Within ωB97M-V//ωB97X-D3(BJ), dissociative ionization of gas-phase AlOF2 by electron impact to give AlOF⁺ + F + 2e⁻ (remark: not checked against measurements) is found to have a thermodynamic energy threshold E_thr at 0 K of 15.17 eV.
Within r2SCAN+rVV10, P on Cd's site in wurtzite CdS (P63mc) is found to have a Bader charge of the P atom in charge state +3 of 1.42 e and a Bader charge of the P atom in charge state +1 of 0.83 e.
oxygen interstitial (O_i) in a-In-Ga-Zn-O with In:Ga:Zn = 2:1:2 (at a site where it rests at charge 0 as a peroxide ion, with O bonded to Ga at 2.12 Å, In at 2.23 Å, and O bonded to Ga at 1.94 Å, Zn at 1.97 Å) was studied in r2SCAN meta-GGA (remark: a learned potential made the glass; not checked against measurements, and a related check on crystals missed; a single hole may be bound too weakly; one site in one model), where its effective correlation energy U equals -0.30 eV.
A pair made of an O-site vacancy and an O-site vacancy (V_O–V_O) in hafnon (HfSiO4) (charge -3, spin 1/2, about C1 symmetry, nucleus: Hf with 6 O at 2.19 to 2.68 Å and 1 Hf at 3.06 Å, with the most spin) was studied in r2SCAN on HSE06 geometries, where its local spin population from Voronoi analysis equals 0.421 electrons.
Within r2SCAN+rVV10//rev-vdW-DF2, SiCl2I2/C54-TiSi2(131) (Si/Ti-terminated, axis convention a < b < c) (remark: the same calculation in rev-vdW-DF2 missed its lab check on binding energies; an adsorbate has partly split; some starts fell apart, so it may be short-lived) is found to have an adsorption free energy in the harmonic approximation at 200 °C and 10 Pa of -1.22 eV, an adsorption free energy in the harmonic approximation at 300 °C and 10 Pa of -0.96 eV and an adsorption free energy in the harmonic approximation at 400 °C and 10 Pa of -0.71 eV.
Within ωB97M-V without VV10//ωB97X-D3(BJ), gaseous TeMeBr (name: bromo(methyl)tellurium) is found to have a permanent dipole moment of 2.24 D.
gaseous MoSF4⁻ (doublet, anion of: tetrafluorosulfidomolybdenum) was studied in ωB97X-D3(BJ), where its distance between the molybdenum and sulfur atoms equals 2.097 Å, its Mo(center)–F(ligand) distance equals 1.905 Å, its smallest angle subtended at molybdenum by two bonded fluorine atoms equals 84 °, its ∠(F–Mo–F)_max equals 142 ° and its fluorine–molybdenum–sulfur angle equals 109 °.
Within r2SCAN+rVV10, a coherently strained Au film on clean W-terminated WC(0001) (overlayer coverage Θ = 1 monolayer) is found to have an electronic work function (EWF) of 5.43 eV, a nearest-neighbor distance from the first layer to substrate W of 2.82 Å, a Bader atomic charge averaged over the first layer of -0.36 e, a size of the outermost atomic layer's Hirshfeld spin moment, per atom of 0.00 μ_B and a top-layer d-band centroid relative to the Fermi energy of -4.05 eV.